Computed values

| Compound | Space group | Theory | Remark | Mixing energy relative to In6P2As3Sb and Al6P2As3Sb in the Cm structure [meV/atom] |
|---|---|---|---|---|
| AlIn5P2As3Sb | Cm | DFT (PBEsol) | - | 11.91 |
| monoclinic Al4In2P2As3Sb | #8 | B3LYP | doubtful: it includes the strain energy of another functional's geometry | 11.04 |